With CCSD(T)//ωB97X-D3(BJ), we obtain for gaseous ZnI2 (name: zinc diiodide) an ionisation energy (vertical) of 9.68 eV. With LAK + defect scattering theory, we obtain for Pt on Al's site in Pt2Al3 (P-3m1) (the 2d Al site) (remark: not checked against measurements; spin-orbit coupling would change it) an orientationally averaged specific residual resistivity (dilute limit) of 25.2 μΩ cm per at.%. With rev-vdW-DF2 on r2SCAN+rVV10 geometries, we obtain for one Cd atom on free-standing pristine graphene (remark: the same calculation in r2SCAN+rVV10 missed its lab check) an adsorption energy at the most stable site, relative to the isolated atom (positive = bound) of 0.14 eV and a relative energy of the permeation transition state (reference: isolated atom) of 12.51 eV. With r²SCAN, we obtain for magnesium-doped zinc blende ZnO, 50 at.% on the cation sublattice (stress-free, one quasi-random Zn24Mg24O48 cell) (remark: not checked against measurements) a ΔE relative to wurtzite of 36.9 meV per formula unit. Calculations on SiCl2CH3(ads) → CH3(ads) + SiCl2(ads) on Co(0001) with optB88-vdW//rev-vdW-DF2 (remark: the same calculation in rev-vdW-DF2 missed its lab check) yield an activation energy (Ea) relative to the adsorbed reactant state of 0.87 eV. Calculations on an O atom (bonded to C; one of 3 alike) of intact adsorbed dicobalt hexacarbonyl tert-butylacetylene on RuAl(110) (clean surface) (coverage 1.00 per nm²) with r2SCAN on r2SCAN+rVV10 geometries (remark: at best metastable, as a reacted form is lower) yield a ground-state q_Bader(O) of -1.17 e, a Bader charge of O with the core hole (hole charge included) of -0.73 e, a Bader electrons gained by the adsorbate upon core-hole creation (overestimates the charge transfer) of 0.75 and a full span of initial-state O 1s XPS shifts within the set of like atoms (highest − lowest) of 0.17 eV. With r2SCAN-D4/SMD//B3LYP-D4, we obtain for the aqueous cleavage of the Si-C bond of Si(OH)3-CH2SiH3 (a cluster model of SiC or SiCO) by two HF (3 further explicit waters, etchant at 1 mol/L, its parts already together, associative path) (remark: this method missed its lab check; the change with temperature is unreliable) a base-10 logarithm of the per-bond Eyring rate in s⁻¹ at 80 °C and a pre-associated etchant concentration of 1 mol L⁻¹ of -10.7. Calculations on gaseous SO2 (name: sulfur dioxide) with ωB97X-D3(BJ) yield a zero-point vibrational energy (ZPVE) of 0.200 eV. Calculations on the reaction RuCp2 → C10H9Ru* + H* (by C-H scission, on the surface's metal atoms; RuCp2 = bis(cyclopentadienyl)ruthenium) at a full inhibitor layer of bis(dimethylamino)dimethylsilane (bound by SiMe2(NMe2)2 → SiC4H12N* + C2H6N*; 1.1 per nm²) on clean (100)-oriented TiN surface (1.78 nm² cell, gas at 10 Pa) with transition-state theory on rev-vdW-DF2//r2SCAN+rVV10 (remark: not checked against measurements; with estimated vibrations) yield a log10 of the backward rate constant (s⁻¹) at 250 °C of 4.0 and a log10 of the reaction probability at 250 °C of -16.7. Calculations on the gas-phase electron–LaCl3(NH3) collision process yielding the LaCl2(NH3)⁺ fragment ion, a neutral Cl atom and 2 free electrons with PBE0-D3(BJ)//ωB97X-D3(BJ) (remark: not checked against measurements) yield a thermochemical threshold at 0 K of 10.68 eV. With ωB97X-D3(BJ), we obtain for gaseous GaH2(OtBu) (name: (tert-butoxo)dihydridogallium) a centre-to-ligand Ga–H distance of 1.557 angstrom, an internuclear separation R(Ga–O) of 1.782 angstrom, a H–Ga–H angle of 127 degrees, a minimum H-Ga-O angle of 113 degrees and a maximum bond angle θ(H-Ga-O) of 120 degrees. Calculations on RuO(EtCp) adsorbed on Ru(10-11) with r2SCAN+rVV10//rev-vdW-DF2 (remark: the same calculation in rev-vdW-DF2 missed its lab check) yield a reaction energy to form it from solid ruthenium and gaseous CH4, H2O and H2 of 5.58 eV.